{"formula": "monoclinic Cu₂In₂Te₃S", "sg": "C2, monoclinic", "case": "+2.4% uniaxial deformation along [001]", "xc": "HSEsol", "calculated minimum direct band gap [eV]": 0.907}
{"formula": "Cs2CdGeO4", "sg": "I-4", "xc": "PBEsol", "average electron effective mass [m₀]": 0.36}
{"formula": "cubic Nb₆AlAu", "sg": "Pm-3, cubic", "xc": "PET-OMAD-S (machine-learned potential)", "formation energy [eV per atom]": -0.2}
{"formula": "triclinic C₁₂H₁₂As₂S₂", "sg": "P-1, triclinic", "case": "at 3 gigapascals", "xc": "r²SCAN+D3(BJ)", "remark": "doubtful", "average electron effective mass [m₀]": 1.22}
{"formula": "orthorhombic Hf₂VMoN₂", "sg": "Amm2, orthorhombic", "xc": "r2SCAN", "density [g cm⁻³]": 11.06, "average nearest-neighbor distance ⟨dNN⟩ [Å]": 2.064, "unit cell dimension a [Å]": 3.096, "b [Å]": 7.599, "c-axis lattice parameter [Å]": 6.790, "average V-site bond length (3 nearest neighbors) [Å]": 1.983}
{"formula": "CaTiH6", "sg": "R-3m", "xc": "TASK", "average electron effective mass [m₀]": 0.55}
{"formula": "CdSnO3", "sg": "R-3", "case": "at 10 GPa", "xc": "GW (G₀W₀@r²SCAN)", "calculated minimum direct band gap [eV]": 3.301, "measured": "CdSnO3 (ilmenite, R-3) at ambient pressure: band gap 3.07 eV"}
{"formula": "orthorhombic CrTi₂HfN₄", "sg": "Cmmm, orthorhombic", "xc": "PET-OMat-S (machine-learned potential)", "formation energy [eV per atom]": -1.4}